Computed values

Within AM05, TaNb (P2₁/m, No. 11) is found to have a ΔEf of 0.00 eV/atom. Within MACE-MPA-0 (machine-learned potential), PdCu₄Sb (F4̄3m, No. 216) is found to have a ΔEf of -0.04 eV/atom. KTlSeS (Ima2, No. 46) was studied in r²SCAN, where its frequency of the lowest Γ-point optical mode (negative values denote imaginary frequencies) equals 42.57 cm^-1, its ε∞ (isotropic average) equals 5.990 and its isotropically averaged refractive index n(λ → ∞) equals 2.447. Within optB88-vdW, Ti₃S₂Se₄ (P3̄m1, No. 164) (remark: doubtful: it includes the strain energy of another functional's geometry) is found to have a ΔEf of -1.40 eV/atom. Within r²SCAN, sodium lanthanum titanate (C2/m, No. 12) is found to have a hole conductivity effective mass (directional harmonic mean) of 2.268 m₀. Au₂CuSn (P4/mmm, No. 123) was studied in GGA-PBEsol (remark: without LO-TO splitting), where its ω_max(Γ) equals 147 cm^-1. Ge₂As₂S₅ (P3̄m1, No. 164) was studied in revTPSS, where its effective mass of electrons equals 0.27 m₀. Within r²SCAN, BaSrMoWO₈ (I4̄m2, No. 119) is found to have a D_calc of 4.853 g/cm³, a mean nearest-neighbor separation of 1.914 angstrom, a unit cell dimension a of 7.857 angstrom, a cell length c of 7.015 angstrom, a mean separation ⟨d⟩ between molybdenum and its 4 closest neighbors of 1.766 angstrom and a mean separation ⟨d⟩ between tungsten and its 4 closest neighbors of 1.782 angstrom. KHBr2 (R-3m) was studied in optPBE-vdW, where its C44 equals -0.70 GPa. Nb₄B₂SnSe (P6̄m2, No. 187) (lattice fixed to that of Nb₄B₂SnS) was studied in r²SCAN, where its frequency of the lowest Γ-point optical mode (negative values denote imaginary frequencies) equals 97.86 cm^-1. CsKRb₂Mg₄Bi₄ (I4mm, No. 107) was studied in LDA, where its volume per atom equals 33.6 Å³ per atom. Within r²SCAN, WPdPt (Cmcm, No. 63) is found to have a volume per atom of 15.0 Å³ per atom.